First-principles data

HSE06 on r²SCAN geometries gives an In atom (neighbours O at 2.18, 2.20, 2.22, 2.26 and 2.32 Å; H at 1.78 Å; nearest metal In at 3.08 Å; 1.78 Å from the defect) at interstitial H (charge -1; as H on metal; nearest metals In at 1.8 Å, In at 2.3 Å, In at 2.5 Å, In at 3.1 Å and In at 3.1 Å) in amorphous In-Zn oxide (In:Zn = 5:1) (remark: such values missed their lab check, which had only other elements; a learned potential made the glass; usually not the lowest form at this charge; includes a lasting rearrangement of the glass) a ¹¹⁵In C_Q of -280 MHz and a quadrupolar asymmetry of 0.71.
HSE06 on r²SCAN geometries gives an In atom (bonded to 6 O; 3.74 Å from the defect) at two interstitial H from a split H2 (charge 0; as one H on metal and a hydroxyl; the metals nearest to either H are Zn at 1.6 Å, Zn at 2.4 Å, In at 2.5 Å, Zn at 2.6 Å and In at 2.7 Å) in non-crystalline In-Zn oxide of metal composition In:Zn = 2:1 (remark: such values missed their lab check, which had only other elements; a learned potential made the glass) a ¹¹⁵In C_Q of 156 MHz.